[r2SCAN meta-GGA] Ag1 La3 Pt1 [C2/m]: number of 4d electrons per silver atom in filled states = 9.7, band center ε_4d − E_F of occupied Ag states = -5.26 eV
[r2SCAN+rVV10] C2H10Cl4N2Zn [P212121]: average Bader charge of N = -1.13 e, average Bader charge of H = 0.33 e, average Bader charge of Zn = 1.16 e, average Bader charge of C = 0.30 e, average Bader charge of Cl = -0.69 e
[r2SCAN meta-GGA] ScHfGa3 [Cmcm]: interband ε_2 at 0.5 eV = 45, interband ε_2 at 0.75 eV = 27, interband ε_2 at 1 eV = 24, interband ε_2 at 1.25 eV = 20, interband ε_2 at 1.5 eV = 20, interband ε_2 at 2 eV = 17
[r2SCAN meta-GGA] C2 La1 Tc2 [Fddd]: ρ × λ (worst axis) = 31.4 ×10⁻¹⁶ Ω m²
[r2SCAN meta-GGA] WGeAs [C2/m]: V_zz(As) = 14.2 ×10²¹ V/m², EFG asymmetry parameter η at the As site = 0.91, As quadrupolar coupling constant C_Q (absolute value) = 107 MHz, highest As NQR frequency = 60.5 MHz
[r2SCAN meta-GGA] Ag5 Ga6 Mg1 [C2/m]: average Bader charge of Mg = 1.57 e, average Bader charge of Ag = -0.26 e, average Bader charge of Ga = -0.05 e
[r2SCAN meta-GGA] Al6 Ge2 Ni1 [P-62m]: bare plasma frequency ω_pl = 5.58 eV, square root of the mean-square Fermi velocity = 6.99 ×10⁵ m/s, resistivity–mean free path product (ρλ) = 12.5 ×10⁻¹⁶ Ω m², minimum plasma frequency = 4.86 eV, largest principal value of ω_p = 6.80 eV, resistivity–mean free path product along the best axis = 9.51 ×10⁻¹⁶ Ω m²
[r2SCAN meta-GGA] Au1 Ba1 In2 Sn1 [I4mm]: modulus of rigidity (G) = 21.4 GPa, Young's modulus (Y) = 56.4 GPa, negative ratio of transverse to axial strain = 0.32, density ρ = 8.06 g/cc, B = 51.6 GPa, A_U = 0.40
[r2SCAN meta-GGA] CrNiRhPt [Pmmm]: total magnetic moment per atom = 0.36 Bohr magnetons per atom
[r2SCAN meta-GGA] K1 Li1 Mg1 S2 [C2/m]: E_hull = 5 meV per atom, energy of cohesion = 3.56 eV/atom, density ρ = 1.89 g/cc
[r2SCAN meta-GGA] ThCmO4 [I41/amd]: m_h* (ab plane) = 1.4 m0, hole effective mass along the c axis = 3.2 m0
[r2SCAN meta-GGA] Ag2 As2 Si1 [I-42d]: occupied As 4p band center relative to the valence band maximum = -3.66 eV
[r2SCAN meta-GGA] C3 Hf2 Si3 V4 [C2/c]: DOS(E_F) = 0.56 per eV per atom
[r2SCAN shifted to the HSE06 gap] Cr1 Mg1 S4 Sc1 [Imma]: n_a(589 nm) = 2.74, RI at 589 nm (along b) = 2.70, index of refraction for c-polarized light (589 nm) = 2.68
[r2SCAN meta-GGA] Cu1 Fe4 Zn4 [I4/mmm]: interband ε_2 at 0.5 eV = 51, interband ε_2 at 0.75 eV = 27, interband ε_2 at 1 eV = 18, interband ε_2 at 1.25 eV = 16, interband ε_2 at 1.5 eV = 17, interband ε_2 at 2 eV = 14
[r2SCAN meta-GGA] Ir1 Ni1 Rh14 [Amm2]: average Bader charge of Ni = 0.31 e, average Bader charge of Rh = -0.01 e, average Bader charge of Ir = -0.22 e
[r2SCAN meta-GGA] Pd5 S1 Zn1 [P4/mmm]: avg. Bader vol. (Pd) = 15.9 Å³, avg. Bader vol. (Zn) = 11.3 Å³, avg. Bader vol. (S) = 13.7 Å³
[r2SCAN+rVV10] Cl6 Cs1 Np1 Rb1 [P-31c]: electron density-of-states effective mass = 21 m0, 300 K effective density of conduction-band states N_C = 2.4e+21 per cm³, ΔE to next CB (same spin) = 0.00 eV, absolute energy difference between the majority- and minority-spin conduction band edges = 0.48 eV, hole effective mass = 35 m0, m_h* (DOS) = 17 m0
[r2SCAN meta-GGA] Cu2 Ga1 Zr2 [Immm]: avg. Bader vol. (Zr) = 16.1 Å³, avg. Bader vol. (Cu) = 16.8 Å³, avg. Bader vol. (Ga) = 18.3 Å³
[r2SCAN+SOC] Cs8 Hf1 Mo6 O24 [C2/m]: spin splitting of the valence band = 0.00 meV, VB spin-splitting coefficient α = 0.00 eV Å, SOC-induced conduction-band spin splitting = 0.00 meV, CB spin-splitting coefficient α = 0.00 eV Å
[r2SCAN meta-GGA] Hf2 Nb2 Zn1 [I4/mmm]: N(E_F) including spin-orbit coupling = 1.06 per eV per atom, SOC-corrected cohesive energy = 5.36 eV/atom
[r2SCAN+rVV10] PdS2O6F2 [P-3]: avg. Bader vol. (Pd) = 14.3 Å³, avg. Bader vol. (S) = 3.7 Å³, avg. Bader vol. (O) = 15.1 Å³, avg. Bader vol. (F) = 14.8 Å³
[r2SCAN meta-GGA] Al1 Ir6 Sc5 [Immm]: interband ε_2 at 3 eV = 7.8, interband ε_2 at 5 eV = 18
[r2SCAN meta-GGA] Mg2Ir5B2P [P4/mbm]: avg. Bader vol. (Mg) = 5.0 Å³, avg. Bader vol. (Ir) = 18.2 Å³, avg. Bader vol. (B) = 6.5 Å³, avg. Bader vol. (P) = 12.0 Å³
[r2SCAN meta-GGA] Al8 Eu3 Gd1 [R3m]: average Bader charge of Eu = 1.05 e, average Bader charge of Gd = 1.21 e, average Bader charge of Al = -0.54 e
[r2SCAN+rVV10] Cl4 I1 Tl1 [Fddd]: hole effective mass along the c axis = 1.9 m0, b-axis hole effective mass = 2.2 m0, effective hole mass parallel to a = 6.1 m0
[r2SCAN+rVV10] Cl1 Cs2 Hf1 I5 [I4mm]: E_hull = 11 meV per atom, energy of cohesion = 3.48 eV/atom, density ρ = 4.93 g/cc, ΔE_f with SOC = -1.594 eV/atom
[r2SCAN+rVV10] Y3P2Te [P63/mmc]: modulus of rigidity (G) = 56.8 GPa, Young's modulus (Y) = 139 GPa, negative ratio of transverse to axial strain = 0.22, density ρ = 5.12 g/cc, B = 84.1 GPa, A_U = 0.17
[r2SCAN meta-GGA] N1 Pb2 Sc4 [I4/mmm]: wavelength of the dip in reflectivity = 440 nm, reflectance at the dip minimum = 38 %
[r2SCAN meta-GGA] Pt5 Te1 Zn1 [P4/mmm]: DOS(E_F) = 0.20 per eV per atom
[r2SCAN meta-GGA] C49 zirconium disilicide: modulus of rigidity (G) = 101 GPa, Young's modulus (Y) = 240 GPa, negative ratio of transverse to axial strain = 0.19, density ρ = 4.87 g/cc, B = 128 GPa, A_U = 0.30; vs measured: Young's modulus = 259.97 GPa, Poisson's ratio = 0.22, density = 4.88 g/cm³ (orthorhombic, theoretical density)
[r2SCAN+U] Cu1 Ni2 O8 P2 [P-1]: mean local plus induced spin moment per Cu atom = 1 μ_B, mean local plus induced spin moment per Ni atom = 2 μ_B